Computed values

In3AlGeSiAs4 (Pmn2_1, #31) / r2SCAN+rVV10 / net magnetic moment 0.00 μB per atom
Mn3Al4Ge2 (C2, #5) / DFT-r2SCAN / net magnetic moment 0.00 μB per atom